Calculated properties

Ca4Ga6O13 (I-43m) | a learned potential, quasi-harmonic to first order, on a structure that the potential relaxed and DFT didn't | thermal expansion along c at 300 K by a learned potential -0.7 10⁻⁶/K
HfGeO4 (I41/a, no. 88) | a learned potential, quasi-harmonic to first order, on a structure that the potential relaxed and DFT didn't | thermal expansion along c at 300 K by a learned potential 6.3 10⁻⁶/K
LiNd4Ga6Al6 (Im-3m) | a learned potential, quasi-harmonic to first order, on a structure that the potential relaxed and DFT didn't | thermal expansion along c at 300 K by a learned potential 15.4 10⁻⁶/K
Co16Zr6As7 (Fm-3m, no. 225) | a learned potential, quasi-harmonic to first order, on a structure that the potential relaxed and DFT didn't | thermal expansion along c at 300 K by a learned potential 10.6 10⁻⁶/K
Si5As2 (Cmcm, no. 63) | a learned potential, quasi-harmonic to first order, on a structure that the potential relaxed and DFT didn't | thermal expansion along c at 300 K by a learned potential 3.6 10⁻⁶/K
Al4B6O15 (R3, no. 146) | a learned potential, quasi-harmonic to first order, on a structure that the potential relaxed and DFT didn't | thermal expansion along c at 300 K by a learned potential 0.0 10⁻⁶/K
CaFeO3 (Pnma) | a learned potential, quasi-harmonic to first order, on a structure that the potential relaxed and DFT didn't | thermal expansion along c at 300 K by a learned potential 17.8 10⁻⁶/K
Mg3NbNi8Ga4 (Pm-3m) | a learned potential, quasi-harmonic to first order, on a structure that the potential relaxed and DFT didn't | thermal expansion along c at 300 K by a learned potential 14.7 10⁻⁶/K